crystal & space group & system & functional & remark & ΔEB(Al 2p) w.r.t. perfect bulk (initial-state approx., 1 atom, 3.4 Å from defect center) [eV] & ΔEB(Al 2p) w.r.t. perfect bulk (initial-state approx., 1 atom, 3.8 Å from defect center) [eV] \\
\hline
α-Al2O3 & R-3c & Cl on O's site next to F on O's site, charge 0 & r²SCAN & such values missed their lab check, which had only other elements & -0.36 & 0.28 \\